{"compound": "ZnZr(SO4)3", "space_group": "R3c, #161", "method": "HSE", "calculated min. direct gap [eV]": 5.93, "calculated Eg^SOC [eV]": 5.91}
{"compound": "Na2ZnSiS4", "space_group": "I-4, #82", "method": "HSE", "calculated min. direct gap [eV]": 4.42, "calculated Eg^SOC [eV]": 4.42}
{"compound": "silver(II) nitrate (Ag(NO3)2)", "space_group": "C2/c, #15", "method": "HSE", "calculated min. direct gap [eV]": 1.54}
{"compound": "RbK(OH)2", "space_group": "I4/m", "method": "HSE", "calculated min. direct gap [eV]": 5.77, "calculated Eg^SOC [eV]": 5.76}
{"compound": "CuMoTeO6", "space_group": "P-421m, #113", "method": "HSE", "calculated min. direct gap [eV]": 2.87, "calculated Eg^SOC [eV]": 2.78}
{"compound": "C12H12CuN8", "space_group": "P-1, #2", "method": "HSE", "calculated min. direct gap [eV]": 2.70}
{"compound": "Cs2BaPaSe4", "space_group": "P2/m, #10", "method": "HSE", "calculated min. direct gap [eV]": 2.21}
{"compound": "Ba3ZnNp2O9", "space_group": "P-3m1, #164", "method": "HSE", "calculated min. direct gap [eV]": 2.69}
{"compound": "NiVBr6", "space_group": "P-31m, #162", "method": "HSE", "calculated min. direct gap [eV]": 1.65}
{"compound": "Lu4Zr3O12", "space_group": "P1, #1", "method": "GW (G0W0@r2SCAN)", "calculated min. direct gap [eV]": 6.63, "QP weight at the VBM": 0.78, "renormalisation factor Z at the conduction-band minimum": 0.82, "calculated Eg^SOC [eV]": 6.42, "calculated direct gap Eg,dir with spin-orbit coupling included [eV]": 6.46}
{"compound": "gamma-indium sulfide", "space_group": "P-3m1, #164", "method": "HSE", "calculated min. direct gap [eV]": 1.96, "calculated Eg^SOC [eV]": 1.42, "expt.": "In2S3 (β, I41/amd): smallest direct gap = 2.03 eV (300 K, optical); In2S3 (γ, P-3m1): optical gap = 1.44 eV (300 K, Sb-doped, absorption)"}
{"compound": "C7H7BrO", "space_group": "P21, #4", "method": "HSE", "calculated min. direct gap [eV]": 4.89, "calculated Eg^SOC [eV]": 4.52}
{"compound": "KMn2VCl8", "space_group": "C2/m, #12", "method": "r2SCAN+U+rVV10", "calculated min. direct gap [eV]": 1.55}
{"compound": "MnHfO4", "space_group": "P2/c, #13", "method": "HSE", "calculated min. direct gap [eV]": 3.40, "calculated Eg^SOC [eV]": 3.17}
{"compound": "Ca2AgF6", "space_group": "P42/mnm, #136", "method": "HSE", "calculated min. direct gap [eV]": 2.68}
{"compound": "Sr2ScOsO6 double perovskite", "method": "HSE", "calculated min. direct gap [eV]": 2.12}